Compound	Space group	Case	Theory	Remark	Result
pyridine adsorbed on bare monoclinic HfO2(001)	-	non-dissociative adsorption, θ = 0.95 nm⁻²	RPBE-D3//r2SCAN+rVV10	the surface is metastable, as it has a lower form; a bond of the surface opens	adsorbate binding energy Eb (more negative = stronger binding) -1.71 eV
intermediate in the aqueous cleavage of the Ti-N bond of Ti(NH2)3-NHTi(NH2)3 (a cluster model of a nitrogen-rich nitride of Ti) by HF	-	3 further explicit waters, etchant at 1 mol/L, a path on which the metal first binds the new group; at this point: with the bond whole and a new group other than water on the metal	ωB97M-V/SMD//B3LYP-D4	-	Wiberg bond index of the Ti–N bond to the leaving group 0.45; central Ti atomic charge (IAO) 1.34 e; IAO partial charge of the leaving nitrogen atom -0.93 e
cubic BAs	F-43m	Sn on As's site, charge -1, no free-carrier scattering	HSE06 (partly with r2SCAN force constants) + T-matrix and Boltzmann transport	the same calculation in r2SCAN missed its lab check on dopants that give free carriers	κph (T = 300 K, n_def = 1 × 10¹⁷ cm⁻³) 1600 W m-1 K-1; lattice thermal conductivity at 300 K for a defect concentration of 1 × 10¹⁸ cm⁻³ 1390 W m-1 K-1; lattice thermal conductivity at 300 K for a defect concentration of 1 × 10¹⁹ cm⁻³ 698 W m-1 K-1; κph (T = 300 K, N_def = 1 × 10²⁰ cm⁻³) 203 W m-1 K-1; kL (300 K, defect conc. 1e21 cm⁻³) 76.5 W m-1 K-1
HfZrO₄	Pc	C-Si pair (C(O)–Si(Hf)), polar orthorhombic phase, Hf and Zr in alternate (001) planes, charge +4, at a 4-fold site of O, C1 symmetry, local vibrational mode: the 5th highest of 5	DFT-r2SCAN	its lab check passed, but had no case like this; may lie within the host's longitudinal optical band	wave number within the harmonic approximation 813 cm⁻¹; ω_harm (¹²C → ¹³C at the defect's C) 809 cm⁻¹; harmonic wavenumber for ²⁸Si → ³⁰Si isotopic substitution at the Si atom of the defect 811 cm⁻¹; harmonic vibrational frequency with ¹⁸O substituted for ¹⁶O at an O site 1.68 Å from the defect Si atom 797 cm⁻¹
the reaction CHCHCH* → C2H2* + CH* on Ni/Si-terminated NiSi(111)	-	-	harmonic transition-state theory on r2SCAN+rVV10//rev-vdW-DF2	the same calculation in rev-vdW-DF2 missed its lab check on barriers; a much lower path may exist	lg(k_fwd/s⁻¹) at 200 °C -3.4; lg(k_fwd/s⁻¹) at 300 °C -0.6; lg(k_fwd/s⁻¹) at 400 °C 1.4; log10 kb (s⁻¹ per site, unit coverages) at 300 °C -0.5
gas-phase protolysis Ir(MeCp)(chd) + HCl → Ir(chd)Cl + MeCpH	-	MeCpH: 1-methylcyclopentadiene, chd: 1,3-cyclohexadiene	transition-state theory with Eckart tunneling on r2SCAN-D4//ωB97X-D3(BJ)	the same calculation in ωB97M-V missed its lab check on rates	log10 k_HPL at 100 °C (k in cm³/molecule/s) -27.0; log10 k_HPL at 200 °C (k in cm³/molecule/s) -24.1; log10 k_HPL at 300 °C (k in cm³/molecule/s) -22.3; log10 k_HPL at 400 °C (k in cm³/molecule/s) -20.9
bare W(110) slab	-	reaction MoOCl4 → MoOCl3* + Cl* at a full inhibitor layer of acetylacetone (enol) (bound by Hacac → C5H7O2* + ½ H2; 2.7 per nm²), less one molecule per cell,, 1.48 nm² supercell	r2SCAN+rVV10	not checked against measurements; other bonds change too	adsorbed-product state energy with respect to the isolated reactants -6.28 eV
Co + Pt system (two neutral atoms in free space)	-	lowest electronic state found, interaction energy divided by the bare nuclear Coulomb repulsion	scalar-relativistic r2SCAN	not checked against measurements	screening function χ at an internuclear separation of 0.8 Å 0.0111; screening function χ at an internuclear separation of 0.9 Å 0.00729